Calculated properties

La2Hg2I (space group P63/mmc) | r²SCAN+rVV10 | density 8.44 g/cm^3 | ΔE vs. competing phases 65 meV/atom | cohesive energy (E_coh) 3.14 eV/atom | D(EF) 0.77 per eV per atom
Ba2BiSbAs (space group Imm2) | r²SCAN+rVV10 | density 6.64 g/cm^3 | ΔE vs. competing phases 28 meV/atom | cohesive energy (E_coh) 3.60 eV/atom | D(EF) 0.41 per eV per atom